Nb2Si (I4/mcm), (100) surface, 12.3 Å film | HSE | work function 3.55 eV
YAlSi, (110)-oriented slab, with a thickness of about 7 Å, orientation given in the ordered crystal's own axes | GGA-PBEsol | work function 3.96 eV
Fe₂CoPdNi₂, (100)-oriented slab, ~11 Å thick, indexed on the ordered crystal's axes, outermost Ni replaced by Ir | HSE12s (remark: doubtful) | work function 4.55 eV
(101̄0)-oriented Sc₃Au₂CuZn₃ surface (P6̄2m, No. 189), film thickness 6.1 Å | HSE | work function 3.43 eV